DFT results

HSE06 predicts that IrNiZn6 [Pmm2] has an energy of formation of -0.2 eV per atom. optPBE-vdW predicts that Sr3Ag2Zn2Sb4 [#164] has an energy of formation of -0.6 eV per atom. SevenNet-l3i5 (machine-learned potential) gives NaBe4Bi3 [#166] (remark: doubtful: it relaxed to a cell whose proportions differ from the given one's by over 8%) an energy of formation of 0.4 eV per atom. MS0 predicts that Nb4Pt2In5 [#10] (remark: doubtful: it includes the strain energy of another functional's geometry) has an energy of formation of -0.3 eV per atom. PET-OMat-S (machine-learned potential) predicts that Ir3PtPd3Al [#15] has an energy of formation of -0.1 eV per atom. SevenNet-l3i5 (machine-learned potential) predicts that BeMg4Se3Te2 [#44] has an energy of formation of -1.0 eV per atom. PBEsol predicts that K2InBr4Cl [#107] has an energy of formation of -1.4 eV per atom. LDA predicts that LiCd2AlSe4 [I-4] has an energy of formation of -0.8 eV per atom. PET-MAD-S 1.6 (machine-learned potential) gives Sr2Zn3Cd5 [P-4m2] an energy of formation of -0.3 eV per atom. optPBE-vdW predicts that In2AsPS6 [Pmmn] has an energy of formation of -0.3 eV per atom. SevenNet-0 (machine-learned potential) gives Zr2BiN [#194] (remark: doubtful: it relaxed to a cell whose proportions differ from the given one's by over 8%) an energy of formation of -1.1 eV per atom. PBEsol predicts that VGaF3 [#221] has an energy of formation of -2.0 eV per atom. SevenNet-l3i5 (machine-learned potential) gives SrCa5Ir2O12 [#1] an energy of formation of -2.1 eV per atom. r2SCAN predicts that Nb2MoSe4Te2 [#156] (remark: doubtful: it includes the strain energy of another functional's geometry) has an energy of formation of -0.7 eV per atom. revTPSS gives TiCoCuIr [#216] an energy of formation of -0.2 eV per atom. PBEsol gives CsCoBr3 [P63/mmc] an energy of formation of -1.1 eV per atom. PBEsol gives Sn3As2Se3Te3 [C2/m] an energy of formation of -0.1 eV per atom. HSE06 gives BiAsTe [Pnma] (remark: doubtful: it includes the strain energy of another functional's geometry) an energy of formation of -0.1 eV per atom. revTPSS gives Cs2Te5 [C2/m] an energy of formation of -0.6 eV per atom. vdW-DF gives PbCd6S3Se4 [R3m] (remark: doubtful: it includes the strain energy of another functional's geometry) an energy of formation of -0.6 eV per atom. r2SCAN+rVV10 predicts that BaRh2Bi2 [#139] (remark: doubtful: it includes the strain energy of another functional's geometry) has an energy of formation of -0.5 eV per atom. PBEsol predicts that Ta2WMoCo8 [#156] has an energy of formation of -0.2 eV per atom. PBEsol predicts that Ge2SeTe [P4/mmm] has an energy of formation of -0.1 eV per atom. r2SCAN predicts that Ti2GaSi [#194] has an energy of formation of -0.3 eV per atom. r2SCAN+D3(BJ) predicts that C8H6Se2 [#14] has an energy of formation of 0.1 eV per atom. HSE06 gives BeHgZn2S3Se [#8] an energy of formation of -0.7 eV per atom. r2SCAN-L gives Sb4Al3PAs6 [#160] (remark: doubtful: it includes the strain energy of another functional's geometry) an energy of formation of -0.1 eV per atom. PBEsol+D3 gives LaSnO2Br [#107] (remark: doubtful: it includes the strain energy of another functional's geometry) an energy of formation of -2.4 eV per atom. PET-OMat-S (machine-learned potential) gives Ti2AlRuN4 [#187] an energy of formation of -0.7 eV per atom. r2SCAN predicts that La2CoAg [P21/m] has an energy of formation of -0.1 eV per atom. PBEsol gives Hf2ZrCr3N6 [#189] an energy of formation of -1.0 eV per atom. PBEsol gives Y3LuS4Te2 [#2] (P-1 configuration, 36% heteroatomic pairs) an energy of formation of -1.9 eV per atom.